Calculated properties

an O vacancy holding two H in amorphous InGaZnO4 of low density (5.24 g/cm³); DD-PBE0 (remark: a learned potential made the glass; not checked against measurements); site-to-site standard deviation of the lowest H hopping barrier, metal-to-metal hops, q = 0: 0.40 eV; σ over sites of the lowest single-hop ΔE‡ for 2 M–H → M–H + OH at q = 0: 0.36 eV; standard deviation among sites of the lowest energy barrier for two metal-bonded hydrogen atoms to combine into H$_2$ in a single hop (charge 0): 0.30 eV
vacant O site in amorphous In–Ga–Zn oxide (In:Ga:Zn = 3:1:2); DD-PBE0 (remark: a learned potential made the glass; not checked against measurements); SD over sites of the lowest one-hop vacancy diffusion barrier, charge state +2: 0.25 eV
O vacancy binding two H atoms in amorphous In-Zn-O (In:Zn = 1:3); HSE06 hybrid DFT (remark: a learned potential made the glass; not checked against measurements); site-to-site standard deviation of the lowest H hopping barrier, metal-to-metal hops, q = 0: 0.27 eV
vacant O site in amorphous In–Ga–Zn oxide (In:Ga:Zn = 1:1:4); r2SCAN meta-GGA (remark: a learned potential made the glass; not checked against measurements); SD over sites of the lowest one-hop vacancy diffusion barrier, charge state +2: 0.32 eV
interstitial H in amorphous In-Ga-Zn oxide (In:Ga:Zn = 10:1:1); HISS (remark: a learned potential made the glass; not checked against measurements); standard deviation across sites of the minimum activation energy for a single proton jump to another O, in the +1 charge state: 0.26 eV
O vacancy binding two H atoms in amorphous In-Ga-Zn-O (In:Ga:Zn = 2:1:1); DD-PBE0 (remark: a learned potential made the glass; not checked against measurements); site-to-site standard deviation of the lowest H hopping barrier, metal-to-metal hops, q = 0: 0.23 eV; σ over sites of the lowest single-hop ΔE‡ for 2 M–H → M–H + OH at q = 0: 0.48 eV
vacant O site in amorphous In–Ga oxide (In:Ga = 1:1); HSE06 (relaxed in HSE06) (remark: a learned potential made the glass; not checked against measurements); SD over sites of the lowest one-hop vacancy diffusion barrier, charge state +2: 0.32 eV
O vacancy binding two H atoms in amorphous In-Ga-Zn-O (In:Ga:Zn = 2:3:1); HSE06 hybrid DFT (remark: a learned potential made the glass; not checked against measurements; in r2SCAN it would probably ionise first at some sites; a larger cell would probably lower r2SCAN's barrier at some sites); standard deviation among sites of the lowest energy barrier for two metal-bonded hydrogen atoms to combine into H$_2$ in a single hop (charge 0): 0.23 eV